First-principles data

| crystal | symmetry | case | functional | remark | result | lab value |
|---|---|---|---|---|---|---|
| thallium gallium diselenide | I4/mcm, #140 | - | MS0 | - | formation energy from the elements -0.55 eV/atom | - |
| Ti3Co2Cu3 (10-10) | P-62m, #189 | film thickness 11.2 Å | HSE06 | - | near-Fermi-level density of states (DOS, window half-width ≈ 0.2 eV) 0.489 states/eV per atom | - |
| Sn3Ge3Se2Te4 | P1, #1 | Al-for-Ge substitution (site 3 of 3), substituted fraction x = 1/6 | optB88-vdW | doubtful: it includes the strain energy of another functional's geometry | substitutional energy -0.06 eV | - |
| Ca3Mg2Au3 | P-31m, #162 | neutral Ca-site vacancy, supercell size: 48 atoms | HSE06 | - | near-Fermi-level density of states (DOS, window half-width ≈ 0.4 eV) 0.431 states/eV per atom | - |
| Mo2Ir5Pt | Amm2 | Ti substituting for Mo (site 2 of 2), 1 in 8 | r²SCAN | - | near-Fermi-level density of states (DOS, window half-width ≈ 0.4 eV) 0.654 states/eV per atom | - |
| rhombohedral molybdenum diboride | - | Cd-for-Mo substitution, substituted fraction x = 1/8 | r²SCAN | - | near-Fermi-level density of states (DOS, window half-width ≈ 0.4 eV) 0.241 states/eV per atom | - |
| MoAlCu4 | C2, #5 | - | PET-OMat-S (machine-learned potential) | - | G_VRH 39.43 GPa; E_Hill 108.5 GPa; maximum zone-centre phonon frequency ω_max of the modelled cell 326.7 cm-1; energy relative to the composition-weighted average of MoAl5 and MoCu5 in their R32 forms -43.88 meV atom⁻¹; Poisson's ratio from the Hill-averaged bulk and shear moduli 0.376; longitudinal sound velocity v_l (polycrystalline) 4.994 km/s | - |
| Ca5Mg4Al (110) | P4/mmm, #123 | film thickness 8.2 Å | PBEsol | - | γ_surf 0.69 J/m² | - |
| Ni3AuIn2 | P-6m2, #187 | neutral In-site vacancy (9-fold site), relative to the pure elements, supercell of 36 atoms | PET-OMat-S (machine-learned potential) | - | formation energy E_f 2.30 eV | - |
| Sr2P (001) | Fd-3m, #227 | film thickness 6.2 Å | r2SCAN+D3(BJ) | - | E_vac − E_F 2.72 eV | - |
| Nb4SiBi2 | I4/mcm | - | PBEsol | - | near-Fermi-level density of states (DOS, window half-width ≈ 0.4 eV) 0.585 states/eV per atom; G_VRH 74.91 GPa; E_Hill 187.7 GPa; c11 196.2 GPa; c12 74.00 GPa; c13 83.39 GPa | - |
| CuSn2As3 | Cc | - | MACE-MPA-0 (machine-learned potential) | - | formation energy from the elements -0.06 eV/atom | - |
| Sc6In2O | Fm-3m, #225 | - | r²SCAN | - | near-Fermi-level density of states (DOS, window half-width ≈ 0.4 eV) 1.027 states/eV per atom | - |
| Pt4Ni5 | - | slab model of the (100) surface, around 8 Å thick, {110} surface in the parent cubic setting, substitutional Fe on the outermost Ni sites | PBEsol | - | E_vac − E_F 4.58 eV | - |
| ordered MgSe0.75S0.25 | R3m, #160 | - | HSE06 | - | crystal density 2.393 g/cm^3; avg. NN distance r_NN 2.470 Å; unit-cell parameter a 11.40 Å; lattice parameter c 6.776 Å; mean bond length at the Se site for 4-fold coordination 2.573 Å; mean bond length at the S site for 4-fold coordination 2.459 Å | - |
| YSeF | P63/mmc | (11-20) surface, 7.9 Å film | r²SCAN | - | CBM depth below vacuum 3.17 eV | - |
| HCuTlSeO5 | P2_1/m, #11 | Sn-for-Tl substitution, substituted fraction x = 1/4 | BEEF-vdW | not the ground state | M_tot per cell 3.001 Bohr magnetons; largest single-site spin moment (m_max) 0.571 Bohr magnetons | - |
| Au4In | C2/m | - | HSE06 | - | near-Fermi-level density of states (DOS, window half-width ≈ 0.4 eV) 0.241 states/eV per atom | - |
| C15 TiCo2 | Fd-3m, #227 | Al-for-Ti substitution, substituted fraction x = 1/8 | HSE06 | - | near-Fermi-level density of states (DOS, window half-width ≈ 0.4 eV) 0.819 states/eV per atom | - |
| YTiO3 | R3c, #161 | - | LDA | - | calculated E_g 0.00 eV | YTiO3 (perovskite, Pnma): band gap 1.0 eV (Mott insulator) |
| Hf4RuRh3 | I4/mmm | (100) surface, 9.0 Å film | LDA | - | near-Fermi-level density of states (DOS, window half-width ≈ 0.2 eV) 0.591 states/eV per atom | - |
| CaYNi4Si4 | Cmmm, #65 | Pd-for-Ni substitution, substituted fraction x = 1/12 | HLE17 | - | near-Fermi-level density of states (DOS, window half-width ≈ 0.4 eV) 0.560 states/eV per atom | - |
| ordered Hg0.2Zn0.8S0.6Te0.4 (010) | Cm, #8 | film thickness 6.1 Å | HSE06 | - | calculated E_g 2.59 eV | - |
| Fe5Co4 | I4/mmm, #139 | - | MACE-MPA-0 (machine-learned potential) | - | G_VRH 96.22 GPa; E_Hill 250.7 GPa; c11 282.7 GPa; c12 172.7 GPa; c13 173.4 GPa; c33 301.1 GPa | - |
| MgSnFeF6 | C2 | - | HSE06 | - | unit-cell parameter a 5.308 Å; length of lattice vector b 9.542 Å; lattice parameter c 5.129 Å; crystal density 4.000 g/cm^3; avg. NN distance r_NN 2.023 Å; cell angle beta (conventional cell) 90.58 degrees | - |
| BaGaSnH (11-20) | P3m1, #156 | film thickness 11.3 Å | MS-B86bl | - | ionization potential 3.60 eV | - |
| Ba2LaAg6 | - | slab model of the (10-10) surface, approximately 7 Å in thickness, {11-20}-oriented with respect to the parent hexagonal axes | LDA | - | E_vac − E_F 3.20 eV | - |
| MgSc2ZrO | P4/mmm | neutral Sc vacancy, 40-atom cell | BLYP | - | near-Fermi-level density of states (DOS, window half-width ≈ 0.4 eV) 0.699 states/eV per atom | - |
| Ti3W2Zn | P4/mmm, #123 | - | WC | - | near-Fermi-level density of states (DOS, window half-width ≈ 0.2 eV) 1.191 states/eV per atom | - |
| Hf3NbN4 (11-20) | R-3m, #166 | film thickness 4.7 Å | HSE06 | - | near-Fermi-level density of states (DOS, window half-width ≈ 0.2 eV) 0.608 states/eV per atom | - |
| Ba3Sr2Ca | Pm, #6 | - | HSE06 | - | cell volume per atom 60.1 Å³ per atom | - |
| YRu2Ga2B | P4/mmm, #123 | neutral B on the Ga site, supercell size: 24 atoms | OFR2 | - | near-Fermi-level density of states (DOS, window half-width ≈ 0.4 eV) 0.343 states/eV per atom | - |